Simulation summary

compound	symmetry	system	theory	conduction band minimum below the vacuum level [eV]
monoclinic SrPO<sub>3</sub>F (strontium monofluorophosphate)	P2<sub>1</sub>/c	(001) slab, 6.9 Å thick layer	GGA-PBEsol	1.88